Simulation summary

tetragonal lead cadmium selenide (Pb3CdSe4) (P4/mmm, no. 123), uniaxial strain ∥ [110]: -1.5% / r2SCAN / V/N 27.7 Å3/atom
Nb2MoWS6Se2 (P1) / GFN1-xTB (tight binding) / electronic DOS in a window of about ±0.4 eV centered on the Fermi energy 0.603 states/eV per atom
HfSnPt2S8 (P2/m) / LDA (remark: doubtful: it includes the strain energy of another functional's geometry) / E_f -0.77 eV per atom
Ti3WN6 (Cmc21), on the lattice of Zr3WN6 / r2SCAN / hole effective mass mh* harmonically averaged over directions 1.586 m₀
rhombohedral Ag2 Cl6 K1 P1 (R3, no. 146), +2% isotropic strain within the (0001) plane / PBEsol / average electron effective mass 1.21 m₀
orthorhombic Ge2 O8 Si1 Sn1 (Cmmm, no. 65), uniaxially strained by +1.6% along [010], zero transverse strain / PBEsol / average electron effective mass 0.24 m₀
TaGeBi (P4/nmm) / PBEsol / electronic DOS in a window of about ±0.2 eV centered on the Fermi energy 0.332 states/eV per atom
Lu3Pb7 (Cmmm) / PBEsol / density 12.22 g/cm3 / avg. NN distance rNN 3.193 angstrom / lattice parameter a 4.516 angstrom / b lattice parameter 26.34 angstrom / lattice constant c 4.514 angstrom / average nearest-neighbor distance at the 12-coordinate Lu site 3.379 angstrom